Calculated properties

r2SCAN+D3(BJ) gives CH3N3O2S (P-1, no. 2) (under uniaxial strain of +3% in the [001] direction) (remark: doubtful) a m_h* (harmonic average over directions) of 5.157 m₀.
TM gives SnIn2PbO6 (R-3, no. 148) (external pressure of 6 GPa) (remark: doubtful) a m_h* (harmonic average over directions) of 1.472 m₀.
PBEsol gives InAlAgLiS4 (I-4, no. 82) (+0.75% shear, axes [001] and [100]) (remark: doubtful) a m_h* (harmonic average over directions) of 0.807 m₀.
PBEsol gives ordered BaAl1.5Ga0.5Se4 (Pm, no. 6) a m_h* (harmonic average over directions) of 0.803 m₀.
PBEsol predicts that SnSr2O4 (P42/ncm, no. 138) (+3.6% isotropic strain within the (001) plane) has a m_h* (harmonic average over directions) of 6.034 m₀, a strain energy E_s of 18.73 meV/atom and a mean in-plane stress σ_∥ (positive = tensile) of 5.485 GPa.
r2SCAN gives rhombohedral Al4C3 (+1.2% shear, axes [1-100] and [11-20]) a m_h* (harmonic average over directions) of 0.772 m₀, a strain energy E_s of 0.596 meV/atom and a shear stress σ_s of 1.390 GPa.
SCAN gives ordered Ta0.5Nb0.5N (Imm2, no. 44) (-2% isotropic strain within the (001) plane) a m_h* (harmonic average over directions) of 0.752 m₀.
LDA predicts that C4H4FN3O (P21/c, no. 14) (external pressure of 6 GPa) has a m_h* (harmonic average over directions) of 3.784 m₀.
TASK gives MgBaS2 (Pmmn, no. 59) a m_h* (harmonic average over directions) of 0.730 m₀.
r2SCAN predicts that CuYS2 (P3m1, no. 156) has a m_h* (harmonic average over directions) of 0.545 m₀ and a total-energy difference E − E_C2/m of 6.71 meV/atom.
revTPSS predicts that SiH3Cl (Cmc21, no. 36) (remark: doubtful) has a m_h* (harmonic average over directions) of 1.894 m₀.
r2SCAN predicts that HfCrF6 (I4/mmm, no. 139) (remark: doubtful) has a m_h* (harmonic average over directions) of 2.287 m₀.
PBEsol gives AuRuF6 (R-3m, no. 166) (remark: doubtful) a m_h* (harmonic average over directions) of 3.123 m₀.
PBEsol+D3 gives Mg6S2SeTe3 (P3m1, no. 156) a m_h* (harmonic average over directions) of 0.503 m₀.
SOGGA predicts that ferroelectric LiTaO3 (R3c) (+3.38% shear strain between [0001] and [11-20]) (remark: doubtful) has a m_h* (harmonic average over directions) of 2.007 m₀.
PBEsol predicts that ordered PbHf0.5Zr0.5F6 (C222, no. 21) (remark: doubtful) has a m_h* (harmonic average over directions) of 0.877 m₀.
r2SCAN gives KCdCl2Br (P4/mmm) (remark: doubtful) a m_h* (harmonic average over directions) of 0.564 m₀.
PBEsol gives KCNS (Pbcm, no. 57) (under uniaxial strain of +1% in the [100] direction) (remark: doubtful) a m_h* (harmonic average over directions) of 1.445 m₀.
AK13 gives MgSiO3 post-perovskite (under uniaxial strain of +2.4% in the [100] direction) (remark: doubtful) a m_h* (harmonic average over directions) of 1.785 m₀.
PBEsol gives CdLi2STe (P3m1, no. 156) (+3% isotropic strain within the (0001) plane) a m_h* (harmonic average over directions) of 0.448 m₀, a strain energy E_s of 8.215 meV/atom and a mean in-plane stress σ_∥ (positive = tensile) of 1.956 GPa.
PBEsol gives Pb3Ge5Se2Te6 (Cm, no. 8) (under uniaxial strain of -1% in the [100] direction) (remark: doubtful: the gap is so narrow that the bands may be inverted) a m_h* (harmonic average over directions) of 0.093 m₀.
PBEsol predicts that Zn4PbSSe4 (I-4m2, no. 119) has a m_h* (harmonic average over directions) of 0.735 m₀.
SCAN predicts that AlAgGeO4 (I-4, no. 82) (-1.2% isotropic strain within the (001) plane) has a m_h* (harmonic average over directions) of 3.424 m₀.
rVV10 gives C4H16Cl6N2Pt (Immm, no. 71) (remark: doubtful) a m_h* (harmonic average over directions) of 4.736 m₀.